We ran WC on a (001)-oriented Au₃Ag₂In₂ surface (P-1) (thickness t = 19.8 Å) (remark: doubtful: it includes the strain energy of another functional's geometry) and found that its specific surface energy is 1.07 J/m^2.